DFT results

CaMnZn (P4/nmm) was studied in LAK, where its density of states within about 0.2 eV of the Fermi level equals 0.516 states/eV per atom, its spin polarisation near the Fermi level equals 3.88 % and its largest spin moment on one atom equals 3.788 μB.